DFT results

Mg4AuBi in Pmc2_1 / DFT (r2SCAN) / ε_2 at 3 eV excluding the intraband (Drude) term 15 / ε_2 at 5 eV excluding the intraband (Drude) term 4.2
MgIrAgZn in F-43m / DFT (r2SCAN) / ε_2 at 0.5 eV excluding the intraband (Drude) term 82 / ε_2 at 0.75 eV excluding the intraband (Drude) term 28 / ε_2 at 1 eV excluding the intraband (Drude) term 23 / ε_2 at 1.25 eV excluding the intraband (Drude) term 23 / ε_2 at 1.5 eV excluding the intraband (Drude) term 15 / ε_2 at 2 eV excluding the intraband (Drude) term 14
Ir2Zn3Ga in C2/c / DFT (r2SCAN) / ε_2 at 0.5 eV excluding the intraband (Drude) term 84 / ε_2 at 0.75 eV excluding the intraband (Drude) term 40 / ε_2 at 1 eV excluding the intraband (Drude) term 26 / ε_2 at 1.25 eV excluding the intraband (Drude) term 18 / ε_2 at 1.5 eV excluding the intraband (Drude) term 16 / ε_2 at 2 eV excluding the intraband (Drude) term 11
AuAs3 in Pmm2 / DFT (r2SCAN) / ε_2 at 0.5 eV excluding the intraband (Drude) term 74 / ε_2 at 0.75 eV excluding the intraband (Drude) term 78 / ε_2 at 1 eV excluding the intraband (Drude) term 58 / ε_2 at 1.25 eV excluding the intraband (Drude) term 30 / ε_2 at 1.5 eV excluding the intraband (Drude) term 21 / ε_2 at 2 eV excluding the intraband (Drude) term 22
WNi12Sn3 in P4/mmm / DFT (r2SCAN) / ε_2 at 0.5 eV excluding the intraband (Drude) term 53 / ε_2 at 0.75 eV excluding the intraband (Drude) term 60 / ε_2 at 1 eV excluding the intraband (Drude) term 64 / ε_2 at 1.25 eV excluding the intraband (Drude) term 56 / ε_2 at 1.5 eV excluding the intraband (Drude) term 44 / ε_2 at 2 eV excluding the intraband (Drude) term 22
Hf9InSn2 in P4/mmm / DFT (r2SCAN) / ε_2 at 0.5 eV excluding the intraband (Drude) term 79 / ε_2 at 0.75 eV excluding the intraband (Drude) term 53 / ε_2 at 1 eV excluding the intraband (Drude) term 48 / ε_2 at 1.25 eV excluding the intraband (Drude) term 41 / ε_2 at 1.5 eV excluding the intraband (Drude) term 32 / ε_2 at 2 eV excluding the intraband (Drude) term 16
Ag2AuSn in I-4m2 / DFT (r2SCAN) / ε_2 at 3 eV excluding the intraband (Drude) term 10 / ε_2 at 5 eV excluding the intraband (Drude) term 4.2
LaHfTaIr2 in I-4m2 / DFT (r2SCAN) / ε_2 at 0.5 eV excluding the intraband (Drude) term 33 / ε_2 at 0.75 eV excluding the intraband (Drude) term 28 / ε_2 at 1 eV excluding the intraband (Drude) term 23 / ε_2 at 1.25 eV excluding the intraband (Drude) term 22 / ε_2 at 1.5 eV excluding the intraband (Drude) term 21 / ε_2 at 2 eV excluding the intraband (Drude) term 21
ScNi5Ge2 in Immm / DFT (r2SCAN) / ε_2 at 0.5 eV excluding the intraband (Drude) term 76 / ε_2 at 0.75 eV excluding the intraband (Drude) term 54 / ε_2 at 1 eV excluding the intraband (Drude) term 46 / ε_2 at 1.25 eV excluding the intraband (Drude) term 42 / ε_2 at 1.5 eV excluding the intraband (Drude) term 33 / ε_2 at 2 eV excluding the intraband (Drude) term 16
Sr2Au4In3Bi in P-4m2 / DFT (r2SCAN) / ε_2 at 0.5 eV excluding the intraband (Drude) term 92 / ε_2 at 0.75 eV excluding the intraband (Drude) term 53 / ε_2 at 1 eV excluding the intraband (Drude) term 34 / ε_2 at 1.25 eV excluding the intraband (Drude) term 25 / ε_2 at 1.5 eV excluding the intraband (Drude) term 20 / ε_2 at 2 eV excluding the intraband (Drude) term 13
ScTaC2 in R-3m / DFT (r2SCAN) / ε_2 at 3 eV excluding the intraband (Drude) term 10 / ε_2 at 5 eV excluding the intraband (Drude) term 9.7
LiSrPdAs2 in I-4m2 / DFT (r2SCAN) / ε_2 at 0.5 eV excluding the intraband (Drude) term 8.5 / ε_2 at 0.75 eV excluding the intraband (Drude) term 9.5 / ε_2 at 1 eV excluding the intraband (Drude) term 11 / ε_2 at 1.25 eV excluding the intraband (Drude) term 7.5 / ε_2 at 1.5 eV excluding the intraband (Drude) term 9.1 / ε_2 at 2 eV excluding the intraband (Drude) term 10